[r²SCAN+rVV10] 2H-WS₂ (P63/mmc) with a substitutional Se_S density of 3.7×10²⁰ cm⁻³ (1% of the S sublattice), bulk layered crystal, periodic array of neutral dopants, at the undoped r2SCAN+rVV10 lattice, site symmetry 3m (remark: not checked against measurements): average first-shell distance around selenium = 2.527 angstrom, displacement Δr of Se relative to the host lattice site = 0.16 angstrom, avg. NN bond length of the replaced host atom (undoped) = 2.409 angstrom